Simulation summary

AM05 gives C15 CaPt2 (at a pressure of 1.5 GPa) a calculated Eg of 0.00 eV.